r2SCAN+rVV10 run on Mo3S4Se2 [P3m1], constrained to the Zr3S4Se2 lattice finished: lowest optical phonon at the zone centre (negative if imaginary) = 13.31 cm⁻¹
GGA-PBEsol run on Ag2HgGeS2TeSe [P1], on the lattice of Ag2HgSnS2TeSe finished: lowest optical phonon at the zone centre (negative if imaginary) = 26.92 cm⁻¹